the gas-phase dissociative electron attachment e⁻ + AgCl(PH3) → Ag(PH3) + Cl⁻
functional: B2GP-PLYP-D3(BJ)//ωB97X-D3(BJ)
remark: not checked against measurements
0 K thermochemical limit for the reaction: 0.79 eV